As$_2$BiS$_4$ [P1, triclinic]; r2SCAN+rVV10; shear modulus μ: 12.0 GPa; tensile modulus: 30.8 GPa; ν: 0.28; volumetric mass density: 4.69 g/cm³; bulk modulus (K): 21.8 GPa; universal elastic anisotropy index: 1.8